Computed values

r2SCAN gives substitutional Sn on the P site (next to 4 Al) in Al₃As₂In₂P₃ (Cm, no. 8) (with 6.67% tin) a unit cell dimension a of 13.48 Å, a length of lattice vector b of 4.072 Å, a unit cell dimension c of 9.947 Å, a mean distance between the dopant and its 4 nearest neighbours of 2.632 Å and a relative change in volume per atom of 1.602 %.
r2SCAN predicts that substitutional vanadium on the Ta site in IrSiTa (Pnma, no. 62) (1 out of 8) has a unit cell dimension a of 6.378 Å, a length of lattice vector b of 3.775 Å, a unit cell dimension c of 7.255 Å, a mean distance between the dopant and its 15 nearest neighbours of 2.926 Å and a relative change in volume per atom of -0.782 %.
r2SCAN gives Ag₄Au₇Pd (P-1, no. 2) a unit cell dimension a of 5.001 Å, a length of lattice vector b of 5.814 Å and a unit cell dimension c of 7.637 Å.
HSE06 predicts that substitutional Co on the Be site in wurtzite-derived BeN₂Si (1 out of 8) has a unit cell dimension a of 5.007 Å, a length of lattice vector b of 5.800 Å, a unit cell dimension c of 4.705 Å, a mean distance between the dopant and its 4 nearest neighbours of 1.964 Å and a relative change in volume per atom of 3.134 %.
r2SCAN gives substitutional Co on the Cu site (next to 8 Al and 4 Pt) in Al₃Cu₂Pt₃ (P4mm, no. 99) (1 out of 8) a unit cell dimension a of 3.925 Å, a unit cell dimension c of 7.346 Å, a mean distance between the dopant and its 12 nearest neighbours of 2.694 Å and a relative change in volume per atom of -0.952 %.
r2SCAN predicts that Al substituting for Mo in Ba2MoCrO6 (Fm-3m) (1 in 4) has a unit cell dimension a of 7.962 Å, a mean distance between the dopant and its 6 nearest neighbours of 1.987 Å and a relative change in volume per atom of -1.090 %.
r2SCAN gives Au₃BiInSn (R3, no. 146) a unit cell dimension a of 6.585 Å and a unit cell dimension c of 11.18 Å.
r2SCAN predicts that CdO (P63/m) has a unit cell dimension a of 8.620 Å, a unit cell dimension c of 3.716 Å, a ρ of 5.351 g/cm^3, a mean nearest-neighbor separation of 2.134 Å and a minimum distance between any two atoms of 2.134 Å. When CdO (cubic, Fm-3m) is measured, the density is 8150 kg/m³ (298 K).